[r²SCAN] AsCu3Se4 (P-43m), P incorporated on the Se sublattice, 6.25% P: lattice constant a = 5.534 Å, mean distance from the doped site to its 4 nearest neighbours = 2.247 Å, change in volume per atom = -1.250 %
[r²SCAN] Al5Mo (R-3c), Pt incorporated on the Mo sublattice, 1 in 8: lattice constant a = 4.886 Å, lattice constant c = 26.38 Å, mean distance from the doped site to its 12 nearest neighbours = 2.795 Å, change in volume per atom = -0.052 %
[HSE06] K2PdHg2Cl8 (C2/m): lattice constant a = 11.36 Å, lattice constant b = 6.916 Å, density = 3.789 g/cm³, mean distance to the nearest neighbour = 2.467 Å, β of the conventional cell = 106.6 °, mean distance from Hg to its 2 nearest neighbours = 2.319 Å
[r²SCAN] Si8Ti3W (C222), In incorporated on the Si sublattice (next to 9 Si, 4 Ti and 1 W), 1 in 16: lattice constant a = 8.269 Å, lattice constant b = 8.592 Å, lattice constant c = 4.791 Å, mean distance from the doped site to its 14 nearest neighbours = 2.873 Å, change in volume per atom = 3.154 %
[r²SCAN] Al2AsGaP2 (Imm2), Mg incorporated on the Al sublattice (next to 2 As and 2 P), 1 in 10: lattice constant a = 3.939 Å, lattice constant b = 3.890 Å, lattice constant c = 16.76 Å, mean distance from the doped site to its 4 nearest neighbours = 2.525 Å, change in volume per atom = 1.042 %
[PBEsol] AlAsIn4P4 (I-4m2): lattice constant a = 4.127 Å, lattice constant c = 29.13 Å, density = 4.586 g/cm³, mean distance to the nearest neighbour = 2.507 Å, shortest distance between two atoms = 2.408 Å
[r²SCAN] ScHfIrCo (F-43m): lattice constant a = 6.416 Å, density = 11.93 g/cm³, mean distance to the nearest neighbour = 2.778 Å, shortest distance between two atoms = 2.778 Å
[HSE06] NbV3O10 (Pm), Ta substituting for V (site 1 of 3), 8.33% Ta: lattice constant a = 4.231 Å, lattice constant b = 3.634 Å, lattice constant c = 11.89 Å, mean distance from the doped site to its 5 nearest neighbours = 1.939 Å, change in volume per atom = -0.635 %
[r²SCAN] Au2Pd9Zn (P4/mmm), Pt incorporated on the Pd sublattice (site 2 of 4), 1 in 36: lattice constant a = 3.948 Å, lattice constant c = 11.70 Å, mean distance from the doped site to its 12 nearest neighbours = 2.801 Å, change in volume per atom = 0.045 %
[r2SCAN+rVV10] CrO6Pd2 (C2/m): lattice constant a = 12.23 Å, lattice constant b = 2.983 Å, lattice constant c = 5.526 Å, density = 5.978 g/cm³, mean distance to the nearest neighbour = 1.959 Å, β of the conventional cell = 95.89 °
[HSE06] La2OS2 (Cmc2_1): lattice constant a = 4.077 Å, lattice constant b = 15.47 Å, lattice constant c = 7.283 Å, density = 5.176 g/cm³, mean distance to the nearest neighbour = 2.589 Å, shortest distance between two atoms = 2.343 Å
[r²SCAN] Au4GeSr5 (P4/mmm): lattice constant a = 3.796 Å, lattice constant c = 19.27 Å, density = 7.767 g/cm³, mean distance to the nearest neighbour = 3.287 Å, shortest distance between two atoms = 3.276 Å